First-principles data

orthorhombic LiMgYAg [Pmm2, No. 25] (2/2 SL) was studied in r²SCAN-L (remark: doubtful: the cells may differ in a second way, such as a distortion that only some of them made, so their differences needn't come from the stated change), where its density of states within about 0.4 eV of the Fermi level equals 0.763 states/eV per atom. Ti4CrWAl2Ga2 [Pm] (4 + 4 superlattice) was studied in DFT-LDA, where its density of states within about 0.4 eV of the Fermi level equals 0.725 states/eV per atom and its spin polarisation near the Fermi level equals -16.93 %. Within DFT (PBEsol), hexagonal TlSb$_2$ [P6/mmm, No. 191] is found to have a density of states within about 0.4 eV of the Fermi level of 0.492 states/eV per atom. TaTeS3 [Ama2] was studied in WC, where its density of states within about 0.4 eV of the Fermi level equals 0.306 states/eV per atom. Within DFT (PBEsol), tetragonal Ta$_3$Ni$_2$ [I4/mmm, No. 139] is found to have a density of states within about 0.4 eV of the Fermi level of 0.799 states/eV per atom. Sc2Ni8ZnAu [P-4m2] (2 + 2 superlattice) was studied in mBEEF, where its density of states within about 0.4 eV of the Fermi level equals 0.763 states/eV per atom. Within DFT (PBEsol), Fe3CuBi4Te4 [Pm] (remark: not the ground state) is found to have a density of states within about 0.4 eV of the Fermi level of 0.899 states/eV per atom, a spin polarisation near the Fermi level of -59.97 % and a largest spin moment on one atom of 2.503 μB. tetragonal Nb$_5$RuGe$_2$ [P$\bar{4}$m2, No. 115] was studied in HSE06 hybrid DFT, where its density of states within about 0.4 eV of the Fermi level equals 0.369 states/eV per atom. TiB [Pnma] was studied in DFT-LDA, where its density of states within about 0.4 eV of the Fermi level equals 0.559 states/eV per atom. Cd2OTe [I-42d] was studied in DFT (PBEsol), where its density of states within about 0.4 eV of the Fermi level equals 0.202 states/eV per atom. Within DFT (PBEsol), Hf4InGaC2 [R-3m] (1 + 1 superlattice) is found to have a density of states within about 0.4 eV of the Fermi level of 0.293 states/eV per atom. Within MN15-L, tetragonal HfAuGeSi [P4/nmm, No. 129] is found to have a density of states within about 0.4 eV of the Fermi level of 0.378 states/eV per atom. tetragonal Sc$_2$AuCd [P4/mmm, No. 123] was studied in DFT (PBEsol), where its density of states within about 0.4 eV of the Fermi level equals 0.924 states/eV per atom. Within AM05, TaVIr2 [P4/mmm] (1 + 1 superlattice) is found to have a density of states within about 0.4 eV of the Fermi level of 0.843 states/eV per atom. Within r2SCAN meta-GGA, hexagonal MnAl$_2$Ge [P6$_3$/mmc, No. 194] is found to have a density of states within about 0.4 eV of the Fermi level of 0.517 states/eV per atom. tetragonal TiMoCu [P4/nmm, No. 129] was studied in r²SCAN+SOC, where its density of states within about 0.4 eV of the Fermi level equals 0.523 states/eV per atom.